Calculated properties

Al$_2$Si$_2$S$_3$O$_3$ [P1]
functional: DFT-LDA
remark: doubtful
electron effective mass: 0.55 m₀

copper selenophosphate [Pmn2$_1$], vanadium substituting for Cu (site 1 of 2), 1 of 12 replaced
functional: r²SCAN
lattice parameter a: 7.720 Å
unit-cell parameter b: 6.639 Å
unit-cell parameter c: 6.524 Å
average of the 4 shortest interatomic distances from the doping site: 2.320 Å
ΔV$_{atom}$/V$_{atom}$: 2.442 %

Pt$_3$RhNi$_2$Al$_6$ [I4mm]
functional: r²SCAN
mass per unit volume: 10.01 g cm⁻³
mean nearest-neighbor separation: 2.529 Å
lattice parameter a: 4.090 Å
unit-cell parameter c: 19.18 Å
average distance from Rh to its 14 nearest neighbors: 2.769 Å
average distance from Pt to its 14 nearest neighbors: 2.824 Å

Hf$_5$ZrC$_3$N$_3$ [Amm2], neutral Zr$_{Hf}$ (next to 4 C and 2 N), 24-atom supercell
functional: r2SCAN+SOC
N(E) within ~0.4 eV of E$_F$: 0.212 states/eV per atom

(100)-oriented FrAlPo$_2$ surface [C2/c], slab thickness = 11.2 Å
functional: HSE
surface energy σ: 0.14 J m⁻²

Hf$_4$GeC$_2$S [P-6m2], neutral C$_{i}$, 32-atom host supercell, chemical potentials taken from the elemental phases
functional: HSE
remark: doubtful: it includes the strain energy of another functional's geometry
formation energy E$_f$: 1.02 eV

titanium trialuminide [I4/mmm], vanadium substituting for Ti (site 1 of 2), 25% V doping
functional: GGA-PBEsol
N(E) within ~0.4 eV of E$_F$: 0.437 states/eV per atom

CdHg3Se2S2 [Cmm2]
functional: PET-MAD-S 1.6 (machine-learned potential)
v$_t$ (polycrystal): 1.381 km s⁻¹
Debye temperature (elastic): 153.3 K

HfNb$_2$Fe$_9$ [R-3m]
functional: GGA-PBEsol
N(E) within ~0.4 eV of E$_F$: 1.225 states/eV per atom
spin polarisation in the vicinity of the Fermi level: -10.90 %
largest on-site spin moment: 1.545 Bohr magnetons

Cu2ZnGeTe4 [I-4], Ca substituting for Zn, 1 in 4
functional: HSE
remark: doubtful
computed largest energy gap near the Fermi level: 0.797 eV

MnAl5 [P21/m], neutral Al vacancy (site 4 of 4), 36-atom cell
functional: MS-PBEl
N(E) within ~0.4 eV of E$_F$: 0.427 states/eV per atom
spin polarisation in the vicinity of the Fermi level: -23.12 %
total spin moment per cell: 12.01 Bohr magnetons
largest on-site spin moment: 2.625 Bohr magnetons

(11-20)-oriented CsYSnCl$_6$ surface [P312], slab thickness = 10.8 Å
functional: HSE
electron affinity: 2.31 eV